Simulation summary

N12 gives CdZn2BiSb (P-3m1) a cell volume per atom of 25 Å3/atom.

PBEsol+DMFT gives MnFeSn (Pnma) (-1.2% biaxial strain in the (001) plane) a calculated electronic band gap of 0.0 eV.